Relaxed structures from a DFT study of CH3 adsorbed on Al-terminated γ-TiAl(110) precovered with 3.7 CH3CH(CH3)O per nm²

They can include metastable forms and reference structures, such as a clean host or a free molecule. Learned potentials proposed many of the starting structures, and made any amorphous part.

A slab (Al48C16H38O5Ti36), relaxed in rev-vdW-DF2 with the first 48 atoms held:
143
Lattice="12.1905 0 0 -4.0635 11.2331 0 0 0 25" pbc="T T F"
Al 0 1.404 6
Al 4.064 1.404 6
Al 8.127 1.404 6
Al 0 4.212 6
Al 4.064 4.212 6
Al 8.127 4.212 6
Al 0 7.021 6
Al 4.064 7.021 6
Al 8.127 7.021 6
Al 0 9.829 6
Al 4.064 9.829 6
Al 8.127 9.829 6
Ti 2.032 0 7.404
Ti 6.095 0 7.404
Ti 10.159 0 7.404
Ti 2.032 2.808 7.404
Ti 6.095 2.808 7.404
Ti 10.159 2.808 7.404
Ti -2.032 5.617 7.404
Ti 2.032 5.617 7.404
Ti 6.095 5.617 7.404
Ti -2.032 8.425 7.404
Ti 2.032 8.425 7.404
Ti 6.095 8.425 7.404
Al 0 1.404 8.808
Al 4.064 1.404 8.808
Al 8.127 1.404 8.808
Al 0 4.212 8.808
Al 4.064 4.212 8.808
Al 8.127 4.212 8.808
Al 0 7.021 8.808
Al 4.064 7.021 8.808
Al 8.127 7.021 8.808
Al 0 9.829 8.808
Al 4.064 9.829 8.808
Al 8.127 9.829 8.808
Ti 2.032 0 10.212
Ti 6.095 0 10.212
Ti 10.159 0 10.212
Ti 2.032 2.808 10.212
Ti 6.095 2.808 10.212
Ti 10.159 2.808 10.212
Ti -2.032 5.617 10.212
Ti 2.032 5.617 10.212
Ti 6.095 5.617 10.212
Ti -2.032 8.425 10.212
Ti 2.032 8.425 10.212
Ti 6.095 8.425 10.212
Al -0.01 1.417 11.639
Al 4.067 1.403 11.624
Al 8.128 1.382 11.604
Al -0.019 4.218 11.648
Al 4.074 4.225 11.627
Al 8.123 4.227 11.615
Al -0.003 6.993 11.63
Al 4.07 7.005 11.618
Al 8.132 7.021 11.601
Al 0 9.837 11.615
Al 4.066 9.832 11.606
Al 8.136 9.85 11.615
Ti 2.039 2.824 12.93
Ti -2.016 8.411 12.91
Ti 2.045 8.416 12.909
Ti 6.114 8.429 12.9
Ti 10.176 0.015 13.038
Ti 6.135 2.809 12.955
Ti 10.051 2.829 13.011
Ti 6.118 5.625 13.034
Ti 2.008 11.231 13.039
Ti 2.042 0.013 13.054
Ti 2.052 5.612 13.081
Ti 10.097 5.602 13.084
Al 8.113 1.372 14.316
Al 0.049 1.393 14.419
Al 4.082 1.397 14.429
Al -0.004 4.231 14.438
Al 4.154 4.236 14.439
Al -0.03 6.995 14.419
Al 4.081 7.024 14.427
Al 8.107 7.024 14.414
Al -0.019 9.83 14.419
Al 4.034 9.857 14.383
Al 8.121 9.853 14.417
Al 8.029 4.203 14.736
O -0.163 2.787 15.716
O 3.969 2.816 15.71
O 0.148 8.413 15.709
O 8.26 8.441 15.709
O 4.216 8.48 15.695
H 10.064 2.766 16.381
H 2.055 2.856 16.513
H -2.008 8.379 16.484
H 2.073 8.371 16.479
H 6.112 8.66 16.513
C 7.568 3.98 16.703
C 11.075 2.768 16.829
H 7.021 3.029 16.83
C 3.094 2.844 16.886
C -3.039 8.406 16.874
C 1.042 8.399 16.87
C 5.074 8.582 16.878
H 11.121 0.613 16.996
H 6.884 4.789 17.012
H -1.108 4.921 17.048
H 4.804 10.735 17.018
H 3.106 0.691 17.102
H 3.166 5 17.056
H 0.953 6.246 17.078
H 9.038 6.248 17.054
H 5.225 6.436 17.132
H -3.015 10.562 17.087
H 1.109 10.556 17.071
H 8.42 3.979 17.4
C 11.271 1.499 17.632
C 3.33 1.588 17.701
C -0.923 4.023 17.658
C 3.373 4.11 17.672
C 0.774 7.147 17.684
C 8.872 7.145 17.669
C 4.92 7.322 17.709
C -3.241 9.668 17.689
C 0.834 9.672 17.668
C 4.707 9.838 17.651
H 4.377 1.536 18.04
H 4.425 4.142 17.997
H -0.265 7.127 18.049
H 7.834 7.128 18.032
H 3.875 7.191 18.031
H -0.218 9.769 17.98
H 3.673 9.787 18.022
H 0.094 1.458 18.064
H 0.102 4.072 18.058
H 7.912 9.742 18.051
H 10.537 1.457 18.452
H 10.561 4.035 18.502
H 9.543 7.088 18.54
H 5.38 9.959 18.515
H 2.674 1.579 18.586
H 2.726 4.157 18.563
H 1.447 7.109 18.556
H 5.551 7.377 18.609
H -2.571 9.666 18.564
H 1.46 9.664 18.573

A slab (Al48C16H38O5Ti36), relaxed in rev-vdW-DF2 with the first 48 atoms held:
143
Lattice="12.1905 0 0 -4.0635 11.2331 0 0 0 25" pbc="T T F"
Al 0 1.404 6
Al 4.064 1.404 6
Al 8.127 1.404 6
Al 0 4.212 6
Al 4.064 4.212 6
Al 8.127 4.212 6
Al 0 7.021 6
Al 4.064 7.021 6
Al 8.127 7.021 6
Al 0 9.829 6
Al 4.064 9.829 6
Al 8.127 9.829 6
Ti 2.032 0 7.404
Ti 6.095 0 7.404
Ti 10.159 0 7.404
Ti 2.032 2.808 7.404
Ti 6.095 2.808 7.404
Ti 10.159 2.808 7.404
Ti -2.032 5.617 7.404
Ti 2.032 5.617 7.404
Ti 6.095 5.617 7.404
Ti -2.032 8.425 7.404
Ti 2.032 8.425 7.404
Ti 6.095 8.425 7.404
Al 0 1.404 8.808
Al 4.064 1.404 8.808
Al 8.127 1.404 8.808
Al 0 4.212 8.808
Al 4.064 4.212 8.808
Al 8.127 4.212 8.808
Al 0 7.021 8.808
Al 4.064 7.021 8.808
Al 8.127 7.021 8.808
Al 0 9.829 8.808
Al 4.064 9.829 8.808
Al 8.127 9.829 8.808
Ti 2.032 0 10.212
Ti 6.095 0 10.212
Ti 10.159 0 10.212
Ti 2.032 2.808 10.212
Ti 6.095 2.808 10.212
Ti 10.159 2.808 10.212
Ti -2.032 5.617 10.212
Ti 2.032 5.617 10.212
Ti 6.095 5.617 10.212
Ti -2.032 8.425 10.212
Ti 2.032 8.425 10.212
Ti 6.095 8.425 10.212
Al -0.007 1.38 11.624
Al 4.069 1.389 11.616
Al 8.134 1.407 11.598
Al 0 4.224 11.616
Al 4.066 4.217 11.608
Al 8.136 4.237 11.614
Al 0.008 7.017 11.628
Al 4.062 6.999 11.607
Al 8.118 7.03 11.639
Al 0.013 9.842 11.622
Al 4.06 9.838 11.618
Al 8.106 9.833 11.643
Ti 2.04 2.803 12.908
Ti 6.114 2.819 12.901
Ti 10.171 2.802 12.908
Ti -2.023 8.437 12.932
Ti 6.13 0.016 13.024
Ti 2.008 5.611 13.047
Ti 6.11 5.63 13.045
Ti 2.069 8.425 12.966
Ti 5.999 8.437 13.006
Ti -2.018 5.628 13.061
Ti -2.033 11.232 13.064
Ti 6.036 11.218 13.074
Al 4.049 6.987 14.322
Al -0.04 1.371 14.407
Al 4.066 1.398 14.405
Al 8.112 1.415 14.412
Al -0.016 4.207 14.426
Al 4.041 4.232 14.4
Al 8.121 4.239 14.419
Al 8.188 7.014 14.428
Al 8.124 9.839 14.44
Al 0.061 9.88 14.393
Al -0.014 7.014 14.458
Al 3.994 9.827 14.709
O 0.135 2.773 15.703
O 4.195 2.822 15.694
O 8.257 2.835 15.714
O 7.977 8.402 15.728
O 0.019 8.488 15.675
H 5.997 8.338 16.34
H 2.049 2.64 16.488
H 10.177 2.711 16.489
H 6.087 2.839 16.541
C 3.582 9.608 16.688
C 6.995 8.368 16.818
C 1.018 2.723 16.871
C 5.04 2.83 16.89
C 9.149 2.8 16.878
H 3.114 8.623 16.855
H 1.19 4.866 17.035
H 9.294 4.96 17.033
H 7.077 6.215 16.991
H -1.556 10.181 17.015
H 2.856 10.38 16.995
H 6.924 10.519 17.033
H 0.815 0.581 17.094
H 5.016 0.67 17.082
H 8.926 0.659 17.126
H 4.933 4.992 17.075
C 0.027 8.703 17.12
H -2.116 8.521 17.309
H 0.815 9.451 17.313
H 4.448 9.683 17.361
H 1.366 7.042 17.478
C -1.324 9.246 17.548
C 0.866 4.013 17.648
H -0.375 6.642 17.621
C 7.196 7.104 17.63
C 7.126 9.629 17.649
C 0.682 1.494 17.693
C 4.778 1.562 17.684
C 8.81 1.581 17.713
C 4.757 4.092 17.687
C 9.011 4.096 17.655
C 0.389 7.411 17.821
H -0.183 4.168 17.945
H 3.724 1.503 17.996
H 3.715 4.111 18.039
H 7.975 4.234 18.003
H -0.358 1.529 18.053
H 7.773 1.629 18.08
H 8.197 7.081 18.088
H 8.135 9.713 18.078
H 6.441 7.05 18.43
H 9.669 4.078 18.538
H 6.398 9.615 18.474
H 1.349 1.426 18.567
H 5.409 1.538 18.587
H 9.48 1.516 18.585
H 1.482 3.992 18.56
H 5.421 4.143 18.564
H -1.329 9.449 18.632
H 0.441 7.57 18.91

A slab (Al48C16H38O5Ti36), relaxed in rev-vdW-DF2 with the first 48 atoms held:
143
Lattice="12.1905 0 0 -4.0635 11.2331 0 0 0 25" pbc="T T F"
Al 0 1.404 6
Al 4.064 1.404 6
Al 8.127 1.404 6
Al 0 4.212 6
Al 4.064 4.212 6
Al 8.127 4.212 6
Al 0 7.021 6
Al 4.064 7.021 6
Al 8.127 7.021 6
Al 0 9.829 6
Al 4.064 9.829 6
Al 8.127 9.829 6
Ti 2.032 0 7.404
Ti 6.095 0 7.404
Ti 10.159 0 7.404
Ti 2.032 2.808 7.404
Ti 6.095 2.808 7.404
Ti 10.159 2.808 7.404
Ti -2.032 5.617 7.404
Ti 2.032 5.617 7.404
Ti 6.095 5.617 7.404
Ti -2.032 8.425 7.404
Ti 2.032 8.425 7.404
Ti 6.095 8.425 7.404
Al 0 1.404 8.808
Al 4.064 1.404 8.808
Al 8.127 1.404 8.808
Al 0 4.212 8.808
Al 4.064 4.212 8.808
Al 8.127 4.212 8.808
Al 0 7.021 8.808
Al 4.064 7.021 8.808
Al 8.127 7.021 8.808
Al 0 9.829 8.808
Al 4.064 9.829 8.808
Al 8.127 9.829 8.808
Ti 2.032 0 10.212
Ti 6.095 0 10.212
Ti 10.159 0 10.212
Ti 2.032 2.808 10.212
Ti 6.095 2.808 10.212
Ti 10.159 2.808 10.212
Ti -2.032 5.617 10.212
Ti 2.032 5.617 10.212
Ti 6.095 5.617 10.212
Ti -2.032 8.425 10.212
Ti 2.032 8.425 10.212
Ti 6.095 8.425 10.212
Al -0.004 1.419 11.615
Al 4.044 1.41 11.647
Al 8.137 1.417 11.626
Al 0.006 4.213 11.601
Al 4.061 4.186 11.629
Al 8.134 4.196 11.618
Al 0.009 7.042 11.614
Al 4.064 7.029 11.615
Al 8.13 7.024 11.605
Al -0.01 9.842 11.638
Al 4.067 9.828 11.624
Al 8.128 9.807 11.604
Ti 6.102 0.015 12.929
Ti -2.012 5.62 12.899
Ti 2.048 5.604 12.909
Ti 6.109 5.609 12.909
Ti 1.925 0.02 13.01
Ti 10.199 0.001 12.956
Ti 10.181 2.817 13.034
Ti -2.014 8.44 13.037
Ti 6.072 8.425 13.04
Ti 1.972 2.794 13.083
Ti 6.115 2.805 13.079
Ti 2.042 8.438 13.054
Al 8.116 9.797 14.316
Al 4.062 1.422 14.437
Al 8.219 1.429 14.438
Al -0.018 4.217 14.411
Al 4.034 4.188 14.419
Al 8.145 4.217 14.428
Al -0.005 7.044 14.416
Al 4.044 7.023 14.417
Al 8.097 7.05 14.38
Al 0.05 9.817 14.419
Al 4.08 9.823 14.43
Al -0.087 1.396 14.731
O 8.032 0.009 15.709
O 0.133 5.631 15.707
O 4.214 5.606 15.707
O 8.281 5.675 15.693
O -0.158 11.212 15.715
H -2.12 11.214 16.38
H 6.12 0.099 16.515
H 2.059 5.605 16.478
H 6.141 5.599 16.472
H -2.015 5.893 16.508
C 11.638 1.176 16.698
H 11.082 0.23 16.826
C -1.11 11.2 16.829
C 7.159 0.051 16.886
C 1.027 5.603 16.869
C 5.112 5.602 16.866
C 9.14 5.789 16.875
H 10.963 1.992 17.007
H 0.969 3.441 17.022
H 8.821 7.936 17.032
H -1.097 9.044 16.989
H 2.994 2.119 17.053
H 7.297 2.202 17.078
H 5.071 3.445 17.06
H 9.338 3.644 17.115
H 1.003 7.755 17.107
H 5.131 7.759 17.078
H 3.044 9.13 17.081
H 0.3 1.166 17.396
C 0.782 4.325 17.649
C -0.932 9.926 17.627
C 3.164 1.217 17.661
C 7.478 1.301 17.684
C 4.874 4.34 17.672
C 9.017 4.521 17.698
C 0.797 6.851 17.7
C 4.877 6.866 17.671
C 8.746 7.031 17.657
C 3.294 10.014 17.688
H 8.531 1.298 18.008
H -0.256 4.277 18.013
H 3.837 4.294 18.04
H 7.976 4.367 18.024
H 3.825 6.938 17.987
H 7.715 6.952 18.031
H 4.339 9.929 18.026
H 4.19 1.249 18.062
H -0.242 6.897 18.063
H 0.081 9.868 18.057
H -1.665 9.892 18.448
H 2.457 1.237 18.505
H 1.455 4.276 18.519
H 5.551 4.312 18.541
H 9.418 7.161 18.521
H 6.834 1.358 18.577
H 9.651 4.585 18.596
H 1.468 6.855 18.573
H 5.507 6.868 18.574
H 2.639 10.015 18.573

A slab (Al48C16H38O5Ti36), relaxed in rev-vdW-DF2 with the first 48 atoms held:
143
Lattice="12.1905 0 0 -4.0635 11.2331 0 0 0 25" pbc="T T F"
Al 0 1.404 6
Al 4.064 1.404 6
Al 8.127 1.404 6
Al 0 4.212 6
Al 4.064 4.212 6
Al 8.127 4.212 6
Al 0 7.021 6
Al 4.064 7.021 6
Al 8.127 7.021 6
Al 0 9.829 6
Al 4.064 9.829 6
Al 8.127 9.829 6
Ti 2.032 0 7.404
Ti 6.095 0 7.404
Ti 10.159 0 7.404
Ti 2.032 2.808 7.404
Ti 6.095 2.808 7.404
Ti 10.159 2.808 7.404
Ti -2.032 5.617 7.404
Ti 2.032 5.617 7.404
Ti 6.095 5.617 7.404
Ti -2.032 8.425 7.404
Ti 2.032 8.425 7.404
Ti 6.095 8.425 7.404
Al 0 1.404 8.808
Al 4.064 1.404 8.808
Al 8.127 1.404 8.808
Al 0 4.212 8.808
Al 4.064 4.212 8.808
Al 8.127 4.212 8.808
Al 0 7.021 8.808
Al 4.064 7.021 8.808
Al 8.127 7.021 8.808
Al 0 9.829 8.808
Al 4.064 9.829 8.808
Al 8.127 9.829 8.808
Ti 2.032 0 10.212
Ti 6.095 0 10.212
Ti 10.159 0 10.212
Ti 2.032 2.808 10.212
Ti 6.095 2.808 10.212
Ti 10.159 2.808 10.212
Ti -2.032 5.617 10.212
Ti 2.032 5.617 10.212
Ti 6.095 5.617 10.212
Ti -2.032 8.425 10.212
Ti 2.032 8.425 10.212
Ti 6.095 8.425 10.212
Al 0.004 1.383 11.602
Al 4.063 1.414 11.586
Al 8.134 1.362 11.641
Al 0.001 4.202 11.607
Al 8.131 4.209 11.615
Al 4.078 4.257 11.617
Al -0.02 6.981 11.593
Al 8.127 7.007 11.622
Al -0.029 9.842 11.587
Al 8.132 9.832 11.628
Al 4.077 7.048 11.657
Al 4.076 9.825 11.683
Ti 10.177 2.732 12.933
Ti 2.068 2.826 12.883
Ti 6.099 2.828 12.901
Ti -2.041 8.38 12.933
Ti 1.908 8.414 12.879
Ti 2.074 0.03 13.019
Ti 5.973 0.013 13.038
Ti -1.994 5.56 13.023
Ti 2.013 5.623 13.056
Ti 6.096 5.673 13.087
Ti 6.207 8.46 13.164
Ti 6.156 11.168 13.211
Al 8.259 6.959 14.346
Al 0.112 1.415 14.383
Al 4.023 1.425 14.412
Al 8.047 1.385 14.412
Al 0.006 4.197 14.428
Al 4.045 4.248 14.421
Al 8.114 4.215 14.388
Al 0.013 6.998 14.418
Al 3.98 7.034 14.414
Al 0 9.82 14.427
Al 8.433 9.824 14.378
Al 3.72 9.852 14.394
C 6.595 9.776 15.305
H 6.003 8.843 15.44
H 5.944 10.682 15.433
O 0.151 2.78 15.737
O 4.171 2.826 15.722
O 8.23 2.83 15.705
O -0.232 8.412 15.732
O 3.799 8.471 15.707
H 7.222 9.796 16.229
H -2.176 8.34 16.439
H 6.099 2.734 16.483
H 10.145 2.908 16.499
H 2.042 2.624 16.572
H 1.925 8.424 16.598
C 0.999 2.704 16.923
C 5.071 2.789 16.877
C 9.107 2.89 16.875
C -1.15 8.379 16.862
C 2.98 8.444 16.921
H 8.967 5.055 17.01
H -1.03 6.227 17.041
H 0.749 0.554 17.089
H 4.921 0.639 17.085
H 1.118 4.855 17.138
H 5.188 4.944 17.076
H 3.08 6.291 17.087
H -1.185 10.534 17.052
H 3.004 10.6 17.129
H 9.154 0.74 17.156
C 8.819 4.168 17.647
C 0.625 1.457 17.71
C 4.774 1.545 17.694
C 8.892 1.648 17.72
C 0.836 3.974 17.736
C 4.902 4.067 17.678
C -0.898 7.121 17.671
C 3.3 7.181 17.695
C -0.992 9.648 17.677
C 3.249 9.704 17.721
H -0.421 1.507 18.049
H 7.841 1.571 18.039
H 3.858 4.186 18.007
H 7.784 4.178 18.019
H 4.364 7.158 17.981
H 4.309 9.757 18.018
H 3.737 1.553 18.067
H -0.207 4.096 18.068
H 0.125 7.115 18.079
H 0.026 9.724 18.091
H 9.5 4.251 18.509
H -1.612 7.055 18.507
H -1.71 9.656 18.512
H 1.274 1.352 18.593
H 5.452 1.486 18.56
H 9.522 1.684 18.622
H 1.481 3.944 18.628
H 5.543 4.043 18.573
H 2.69 7.128 18.611
H 2.629 9.718 18.632

A slab (Al48C15H35O5Ti36), relaxed in rev-vdW-DF2 with the first 48 atoms held:
139
Lattice="12.1905 0 0 -4.0635 11.2331 0 0 0 25" pbc="T T F"
Al 0 1.404 6
Al 4.064 1.404 6
Al 8.127 1.404 6
Al 0 4.212 6
Al 4.064 4.212 6
Al 8.127 4.212 6
Al 0 7.021 6
Al 4.064 7.021 6
Al 8.127 7.021 6
Al 0 9.829 6
Al 4.064 9.829 6
Al 8.127 9.829 6
Ti 2.032 0 7.404
Ti 6.095 0 7.404
Ti 10.159 0 7.404
Ti 2.032 2.808 7.404
Ti 6.095 2.808 7.404
Ti 10.159 2.808 7.404
Ti -2.032 5.617 7.404
Ti 2.032 5.617 7.404
Ti 6.095 5.617 7.404
Ti -2.032 8.425 7.404
Ti 2.032 8.425 7.404
Ti 6.095 8.425 7.404
Al 0 1.404 8.808
Al 4.064 1.404 8.808
Al 8.127 1.404 8.808
Al 0 4.212 8.808
Al 4.064 4.212 8.808
Al 8.127 4.212 8.808
Al 0 7.021 8.808
Al 4.064 7.021 8.808
Al 8.127 7.021 8.808
Al 0 9.829 8.808
Al 4.064 9.829 8.808
Al 8.127 9.829 8.808
Ti 2.032 0 10.212
Ti 6.095 0 10.212
Ti 10.159 0 10.212
Ti 2.032 2.808 10.212
Ti 6.095 2.808 10.212
Ti 10.159 2.808 10.212
Ti -2.032 5.617 10.212
Ti 2.032 5.617 10.212
Ti 6.095 5.617 10.212
Ti -2.032 8.425 10.212
Ti 2.032 8.425 10.212
Ti 6.095 8.425 10.212
Al -0.009 1.399 11.63
Al 4.066 1.399 11.631
Al 8.126 1.391 11.619
Al -0.01 4.218 11.631
Al 4.067 4.219 11.63
Al 8.127 4.224 11.619
Al 0.004 7.006 11.62
Al 4.066 7.005 11.617
Al 8.131 7.015 11.607
Al 0.003 9.843 11.619
Al 4.065 9.835 11.608
Al 8.131 9.844 11.617
Ti 2.018 2.81 12.925
Ti -2.017 8.424 12.914
Ti 2.048 8.428 12.913
Ti 6.109 8.424 12.909
Ti 6.131 2.808 12.987
Ti 10.1 2.806 12.97
Ti -2.032 5.619 13.046
Ti 6.103 11.23 13.046
Ti 2.034 0.001 13.065
Ti 6.083 0.002 13.053
Ti 2.039 5.614 13.068
Ti 6.087 5.615 13.052
Al 0.036 1.387 14.422
Al 4.066 1.395 14.433
Al 8.121 1.406 14.359
Al 0.031 4.223 14.426
Al 4.075 4.227 14.429
Al 8.124 4.208 14.361
Al -0.022 7.005 14.42
Al 4.06 7.025 14.431
Al 8.101 6.995 14.407
Al -0.014 9.835 14.426
Al 8.115 9.831 14.428
Al 4.038 9.859 14.402
O -0.217 2.799 15.71
O 3.935 2.815 15.719
O 0.133 8.416 15.722
O 8.248 8.39 15.714
O 4.198 8.471 15.711
H 10.01 2.764 16.375
H 2.013 2.851 16.501
H -2.038 8.26 16.522
H 2.055 8.375 16.5
H 6.094 8.645 16.531
C 11.024 2.778 16.821
C 3.049 2.835 16.884
C 9.115 8.322 16.892
C 1.022 8.402 16.886
C 5.056 8.555 16.894
H 11.092 0.622 16.997
H -1.16 4.931 17.019
H 3.05 0.682 17.088
H 3.12 4.99 17.067
H 0.928 6.248 17.093
H 8.896 6.167 17.064
H 5.239 6.405 17.12
H -2.989 10.477 17.109
H 1.082 10.559 17.087
H 4.77 10.703 17.072
C 11.236 1.513 17.629
C -0.995 4.04 17.644
C 3.273 1.574 17.694
C 3.316 4.098 17.681
C 0.752 7.15 17.699
C 8.777 7.07 17.684
C 4.907 7.279 17.702
C -3.25 9.59 17.707
C 0.808 9.674 17.683
C 4.683 9.795 17.691
H 4.316 1.514 18.04
H 4.363 4.127 18.023
H 3.857 7.129 17.999
H 7.74 7.105 18.05
H -0.245 9.768 17.991
H 0.063 1.484 18.053
H 0.017 4.093 18.075
H -0.287 7.131 18.063
H 3.651 9.728 18.065
H 7.9 9.694 18.053
H 10.51 1.464 18.456
H 10.462 4.059 18.465
H 2.61 1.563 18.574
H 2.656 4.14 18.562
H 9.449 6.977 18.552
H 1.425 7.111 18.571
H 5.516 7.333 18.618
H -2.594 9.568 18.592
H 1.431 9.668 18.591
H 5.36 9.907 18.553
